DFT results

Crystal & Space group & System & Functional & Remark & Result \\
\hline
CaGaP & Cmcm & temperature: 300 & r2SCAN meta-GGA & - & four-phonon contribution to the total scattering rate of heat-carrying phonons at room temperature (BTE, r2SCAN) 4.5 %; cutoff MFP giving half of the total lattice thermal conductivity at room temperature by the BTE with the r2SCAN meta-GGA 33.1 nm \\
RbAuS2 & P4/mbm & - & r²SCAN+rVV10 & - & magnetic moment per atom 0.00 μB/atom \\
Nd11Rh4Cd9 & Cmmm & - & r2SCAN meta-GGA & 4f levels left out & theoretical E_g 0.00 eV \\
Pd5Te6 & C2/m & - & r2SCAN meta-GGA & - & hyperbolic bandwidth 0.00 eV; C* value in CIELAB colour space 12; color coordinate L* 91; CIELAB a* -2; colour coordinate b* 12; minimum plasma energy over polarizations 4.39 eV \\
phoenicochroite (Pb2CrO5) & - & (310) surface, nonmagnetic calculation & r2SCAN meta-GGA & - & E_surf 0.34 J m-2 \\
In2Te2Se & Cc & - & HSE06 hybrid DFT & - & mean atomic volume 35.5 Å3/atom \\
Y8TiN6 & R-3 & - & r2SCAN meta-GGA & - & mass density 5.31 g/cm³; energy above the convex hull of competing phases 132 meV/atom; cohesive energy 5.88 eV atom⁻¹; Fermi-level density of states 0.32 per eV per atom \\
Ca3Ag2Sn3 & Cmcm & - & r2SCAN meta-GGA & - & mean atomic volume 26.2 Å3/atom \\
CuRuO4 & P2/c & - & r²SCAN, with independent particles & - & thin-film extinction coefficient (k) at λ = 248 nm 1.25; film refractive index at 248 nm 1.88 \\
YMnGe & Pnma & - & r²SCAN+rVV10, from the Fermi surface & - & mean plasma energy ħω_p 1.17 eV \\
GaSiO3 & P-31m & - & r²SCANh & - & optical permittivity ε_opt 3.20; minimum optical phonon frequency at q = 0 193 1/cm; ω_max(Γ) with LO–TO splitting 960 1/cm \\
Hf3TaRu4 & P4/mmm & (214) surface & r2SCAN meta-GGA & - & E_surf 2.56 J m-2 \\
Y2CSe & R-3m & - & HSE06 hybrid DFT & - & magnetic moment per atom 0.00 μB/atom \\
Zn3Sb2 & P-4m2 & - & r2SCAN meta-GGA & - & mean atomic volume 24.4 Å3/atom \\
Rh4Zn3Sn & Im-3m & spin-orbit: if heavy & Ziman's formula (on r²SCAN's electron-phonon coupling, with PBEsol's spin-orbit correction) & - & d ln ρ_e-ph/dT at room temperature (r2SCAN, SOC-corrected where applicable) 0.357 % per K \\
ilmenite TiSnO3 & - & - & HSE06+D3 & - & mean atomic volume 14.6 Å3/atom \\
ZnIn5S8 & F-43m & - & r²SCAN+rVV10 & - & magnetic moment per atom 0.00 μB/atom \\
ordered Mg0.2Zn0.8Te & I-4 & temperature: 300, mass of: Mg, mass: 65.4 & Boltzmann equation in r²SCAN+rVV10, with Mg's mass set to 65.4 & - & average lattice thermal conductivity at room temperature (BTE, r2SCAN) with the atomic mass of one element changed 13.35 W m-1 K-1; lattice thermal conductivity along the most conductive direction at room temperature (BTE, r2SCAN, atomic mass of one element changed) 13.42 W m-1 K-1; r2SCAN BTE phonon thermal conductivity κ_ph in the direction of poorest heat conduction at room temperature, with one element assigned a different mass 13.20 W m-1 K-1; ratio of maximum to minimum directional lattice thermal conductivity at room temperature from the Boltzmann transport equation with r2SCAN and an altered atomic mass for one element 1.02; direction-averaged κ_L at room temperature without isotope scattering (r2SCAN phonon BTE, modified atomic mass for one element) 13.72 W m-1 K-1; mean fractional linewidth ⟨Γ/ω⟩ at room temperature from the phonon BTE (r2SCAN, one element assigned a different mass) 1.08 % \\
Tb2NiIr & P21/m & - & r2SCAN meta-GGA & - & shear elastic modulus 34 GPa; Young modulus 90 GPa \\
SrYScTe4 & Pnma & - & r2SCAN meta-GGA & - & magnetic moment per atom 0.00 μB/atom \\
Zn5Te4S & I-4 & temperature: 900, bands: hse06, carriers: electrons, doping: 19 & strained cells' levels (r²SCAN, without spin-orbit coupling) & - & deformation potential constant E_1 for electrons 7.0 eV \\
RbGdW2O8 & C2/c & - & harmonic phonons in HSE06 (as a correction to r²SCAN's, with PBEsol+U's Born charges) & - & first moment of the normalized HSE06 phonon DOS 363 1/cm; harmonic ZPVE at the HSE06 level 67.6 meV/atom; HSE06-calculated lowest vibrational frequency among modes that double the unit cell (negative for an unstable mode) 26 1/cm; highest phonon wavenumber from the HSE06 hybrid functional 971 1/cm; HSE06 rms displacement of O along one axis at 0 K 0.0569 Å; HSE06-calculated mean force constant of the oxygen sublattice 262 N/m \\
ordered CdTe0.5S0.5 & P3m1 & - & phonons at Γ and the response to a field (r²SCAN+rVV10) & - & AMSET input static dielectric constant ε_0 10.2; effective polar optical phonon energy 28 meV \\
ordered In0.2Al0.8As & Imm2 & - & HSE06 hybrid DFT & - & theoretical E_g (direct) 1.89 eV; theoretical fundamental gap including spin–orbit effects 1.85 eV \\